Calculated properties

Cr$_{2}$Cs$_{3}$Br$_{9}$ [#194] | r²SCAN+U+rVV10 | calculated lowest direct bandgap 2.15 eV